Within LAK on r2SCAN geometries, an O atom (bonded to 1 In, 1 Ga and 2 Zn; 3.40 Å from the defect) at interstitial H (charge -1; as a hydroxyl; nearest metals In at 2.5 Å, In at 2.5 Å, In at 2.7 Å, Zn at 2.8 Å and Zn at 2.8 Å) in amorphous InGaZnO4 generated with a cooling rate of 3 K/ps (remark: such values missed their lab check; a learned potential made the glass; it may ionize in a larger cell; metals trap two of the electrons, and in HSE06 such forms are almost never as stable as charge +1; includes a lasting rearrangement of the glass) is found to have a ¹⁷O C_Q of 3.43 MHz.

An O atom (bonded to 1 Ga and 3 Zn; 3.56 Å from the defect) at an O vacancy (charge +2; the missing O was bonded to 2 In and 2 Zn; nearest metals In at 2.0 Å, In at 2.2 Å, Zn at 2.7 Å, Zn at 3.2 Å and Zn at 3.7 Å) in amorphous In-Ga-Zn oxide (In:Ga:Zn = 1:3:2) was studied in HSE06 on r2SCAN geometries (remark: such values missed their lab check; a learned potential made the glass), where its ¹⁷O C_Q equals 2.37 MHz.

Within LAK on r2SCAN geometries, an O atom (bonded to 1 In and 3 Zn; 2.52 Å from the defect) at an O vacancy holding two H (charge 0; as two H on metals; the missing O was bonded to 2 In and 2 Zn; nearest metals Zn at 1.9 Å, In at 2.1 Å, In at 2.2 Å, Zn at 3.0 Å and Zn at 3.3 Å) in amorphous In-Zn-O with In:Zn = 1:2 (remark: such values missed their lab check; a learned potential made the glass) is found to have a ¹⁷O C_Q of -1.96 MHz.

Within r²SCAN, an O atom (bonded to 3 In and 1 Ga at 1.94 to 2.55 Å) in amorphous 4:1:1 indium-gallium-zinc oxide (defect-free, melt-quenched sample 4) (remark: such values missed their lab check; a learned potential made the glass) is found to have a ¹⁷O C_Q of 3.04 MHz and an asymmetry parameter η of the electric field gradient tensor of 0.70.

An O atom (bonded to 2 In and 1 Ga at 1.86 to 2.12 Å) (the lower in coupling of 2 such) in amorphous In-Ga-O with In:Ga = 2:1 (defect-free, melt-quenched sample 2) was studied in r2SCAN with semicore states (remark: such values missed their lab check; a learned potential made the glass), where its ¹⁷O C_Q equals 3.10 MHz.

An O atom (bonded to 1 In, 1 Ga and 2 Zn at 1.84 to 2.38 Å) in amorphous 5:1:6 indium-gallium-zinc oxide (defect-free, melt-quenched sample 1) was studied in r²SCAN (remark: such values missed their lab check; a learned potential made the glass), where its ¹⁷O C_Q equals -3.66 MHz and its asymmetry parameter η of the electric field gradient tensor equals 0.17.

An O atom (bonded to 1 Ga and 2 Zn; 3.99 Å from the defect) at an O vacancy (charge +2; the missing O was bonded to 2 Ga and 1 Zn; nearest metals Ga at 1.9 Å, Ga at 2.0 Å, Zn at 2.2 Å, Zn at 3.1 Å and Ga at 3.2 Å) in amorphous Ga-Zn-O with Ga:Zn = 1:1 was studied in r²SCAN (remark: such values missed their lab check; a learned potential made the glass), where its ¹⁷O C_Q equals -3.74 MHz and its asymmetry parameter η of the electric field gradient tensor equals 0.85.

Within LAK on r2SCAN geometries, an O atom (bonded to 2 Ga and 1 Zn; 2.65 Å from the defect) at interstitial H (charge -1; as a hydroxyl; nearest metals Zn at 2.4 Å, Zn at 2.4 Å, Zn at 2.5 Å, Ga at 2.8 Å and In at 3.0 Å) in amorphous 1:1:2 indium-gallium-zinc oxide (remark: such values missed their lab check; a learned potential made the glass; it may ionize in a larger cell; metals trap two of the electrons, and in HSE06 such forms are almost never as stable as charge +1) is found to have a ¹⁷O C_Q of -3.79 MHz.